Simulation summary

When the AlAs2Ga2P (11-20) surface [P3m1] (8.0-Å-thick slab) is calculated with PBE, the mean distance to the nearest neighbour is 2.411 Å, the distance between the film's outermost nuclei is 6.637 Å and the shortest distance between two atoms is 2.339 Å.

When the ordered Hf0.5Ti0.5Si2 (010) surface [Amm2] (3.6-Å-thick slab) is calculated with PBEsol, the mean distance to the nearest neighbour is 2.448 Å, the distance between the film's outermost nuclei is 2.818 Å and the shortest distance between two atoms is 2.365 Å.

We ran PBEsol on the (010) surface of TaNbAsP [Imm2] (10.2 Å film) and found that its mean distance to the nearest neighbour is 2.512 Å, its distance between the film's outermost nuclei is 8.829 Å and its shortest distance between two atoms is 2.456 Å.

When the (001) surface of rock-salt HfC [Fm-3m] (18.6 Å film) is calculated with PBE, the mean distance to the nearest neighbour is 2.285 Å, the distance between the film's outermost nuclei is 16.28 Å and the shortest distance between two atoms is 2.218 Å.

When an atomically thin sheet of α-Cl2Mg (N = 2 layers) is calculated with PBE+D3(BJ), the mean distance to the nearest neighbour is 2.502 Å, the height between the outermost atoms is 8.648 Å and the mean spacing of the layers is 5.887 Å.

We ran PBE on the C3NTi4 (11-20) surface [R-3m] (4.6-Å-thick slab) and found that its mean distance to the nearest neighbour is 2.104 Å, its distance between the film's outermost nuclei is 3.114 Å and its shortest distance between two atoms is 2.053 Å.

When the (0001) surface of Ti3AgS3 [P63/mmc] (4.5 Å film) is calculated with LDA, the mean distance to the nearest neighbour is 2.373 Å, the distance between the film's outermost nuclei is 3.064 Å and the shortest distance between two atoms is 2.322 Å.

When the Co3Pd (100) surface [Imm2] (3.9-Å-thick slab) is calculated with PBEsol, the mean distance to the nearest neighbour is 2.349 Å, the distance between the film's outermost nuclei is 2.841 Å and the shortest distance between two atoms is 2.222 Å.

We ran PBEsol on the (110) surface of CoFe [Pm-3m] (15.4 Å film) (remark: doubtful: the cells may differ in a second way, such as a distortion that only some of them made, so their differences needn't come from the stated change) and found that its mean distance to the nearest neighbour is 2.378 Å, its distance between the film's outermost nuclei is 14.39 Å and its shortest distance between two atoms is 2.315 Å.

When the Al2InN3 (10-10) surface [P-3m1] (13.1-Å-thick slab) is calculated with PBE, the mean distance to the nearest neighbour is 1.989 Å, the distance between the film's outermost nuclei is 12.24 Å and the shortest distance between two atoms is 1.832 Å.

We ran PBE on the (100) surface of Ti2SiSn [Pmn21] (3.8 Å film) and found that its mean distance to the nearest neighbour is 2.626 Å, its distance between the film's outermost nuclei is 3.277 Å and its shortest distance between two atoms is 2.580 Å.

We ran PBE on the (010) surface of Ni2AlAs [Pmn21] (10.8 Å film) and found that its mean distance to the nearest neighbour is 2.363 Å, its distance between the film's outermost nuclei is 9.840 Å and its shortest distance between two atoms is 2.311 Å.